Calculated properties

GAM predicts that VHfTaS6 (R-3) (R-3 order with 100% unlike pairs) has a calculated Eg of 0.0 eV. MS2 predicts that BaYPt4 (F-43m) has a calculated Eg of 0.0 eV. rev-vdW-DF2 gives SnZrS3Te (P3m1) a calculated Eg of 0.0 eV. DFT (PBEsol) gives Ti2IrAl3 (Cmmm) a calculated Eg of 0.0 eV. SCAN+rVV10 gives CH7N7O4 (Pc, monoclinic) a calculated Eg of 2.3 eV. CAM-B3LYP predicts that V2MgO2F8 (C2/m, monoclinic) (-2% biaxial strain in the (001) plane) has a calculated Eg of 8.9 eV. rVV10 predicts that C8H26Al2N4 (P-1) (at 6 GPa) has a calculated Eg of 3.7 eV. vdW-DF3-opt1 gives CuPt (Pm-3m, cubic) a calculated Eg of 0.0 eV. PBEsol+DMFT predicts that Ni2NbSi (Fm-3m, cubic) has a calculated Eg of 0.0 eV. PBEsol+DMFT predicts that Cu2Fe (Fmmm, orthorhombic) (on the lattice of FeIr2) has a calculated Eg of 0.0 eV. HSE06 hybrid DFT predicts that BiGa2Ag3Se6 (C2/m, monoclinic) (remark: doubtful) has a calculated Eg of 0.3 eV. HSE06 hybrid DFT predicts that TaHfCN (P3m1, trigonal) has a calculated Eg of 0.0 eV. HSE06 hybrid DFT predicts that In3NP2 (P3m1, trigonal) has a calculated Eg of 0.0 eV. DFT-LDA predicts that Ni2Mo2AgCu3 (P4mm) has a calculated Eg of 0.0 eV. LC-ωPBE predicts that Sb4O2S2TeSe (P-1) (P-1 order with 100% unlike pairs) has a calculated Eg of 5.5 eV. r2SCAN+rVV10 gives HgPb4STe4 (I4mm, tetragonal) a calculated Eg of 0.0 eV.